DFT results

the third transition state in the aqueous cleavage of the Si-N bond of Si(NH2)3-NHSiH3 (a cluster model of silicon nitride) by H2O2 (keeping its O-O bond), 3 further explicit waters, etchant at 1 mol/L, associative path; at this point: Si-N breaks | B3LYP-D4/C-PCM | distance between the central Si and the leaving N 3.025 Å | magnitude of the imaginary frequency ν‡ 70 1/cm
reaction Rh(acac)* + O* → Rh* + CH3C(O)2CHC(CH3)O* on Rh(111), acac: acetylacetonate | r²SCAN+rVV10//rev-vdW-DF2 (remark: this method puts whole depositions too far uphill; the slab's lower magnetic state isn't used) | reaction energy with each species adsorbed separately 1.06 eV
InGaZnO4 in the amorphous phase, O atom (bonded to 2 In, 1 Ga and 1 Zn; 3.19 Å from the defect) at an O vacancy holding two H (charge 0; as two H on metals; the missing O was bonded to 3 In and 1 Zn; nearest metals In at 2.1 Å, In at 2.3 Å, Zn at 2.3 Å, In at 2.4 Å and Zn at 2.9 Å) | HSE06 on r²SCAN geometries (remark: such values missed their lab check; a learned potential made the glass; includes a lasting rearrangement of the glass) | ¹⁷O NMR quadrupolar coupling parameter C_Q -2.88 MHz
c-Si, defect pair of a S substitutional and a Sn substitutional, charge +2, atom: Sn with 3 Si at 2.53 Å and 1 S at 2.69 Å, part of the defect | PBEsol ΔSCF on r²SCAN geometries (remark: such values missed their lab check, which had only other elements; one k-point can split like atoms by about 0.3 eV; less sure, as charge may have moved towards the hole) | Sn 3d binding energy minus that of tin substituting for silicon in charge state 0 1.22 eV